First-principles data

formula, system, theory, remark, result
an O vacancy with 2 N in place of 2 O beside it near the interface of amorphous Al2O3 on amorphous InGa3Zn2O8, 0.3 Å into the amorphous InGa3Zn2O8 from interface 1, HSE06, one site in one model; a metastable level; involves a charge at which two N have bonded as N2 or its anion; the defect moves or rebonds away from this site; includes a wider rearrangement of the stack; an unsure charge correction; this method missed its lab check, Fermi level above the amorphous InGa₃Zn₂O₈ VBM at which charge states +6 and +5 have equal formation energy 2.05 eV
nitrogen substituting for oxygen near the interface of amorphous HfO₂ on amorphous InGa₃Zn₂O₈, "1.5 Å deep in the a-InGa₃Zn₂O₈ layer measured from interface 1, bonded to 2 Ga and 1 Hf", HISS, one site in one model; the glass itself may hold the carrier; a nearby site is lower; a lower state of another sort isn't counted; includes a wider rearrangement of the stack; not converged with the cell's size; an unsure charge correction; its depth differs with its charge; the same calculation in HSE06 missed its lab check, Fermi level above the amorphous InGa₃Zn₂O₈ VBM at which charge states +4 and +3 have equal formation energy 2.99 eV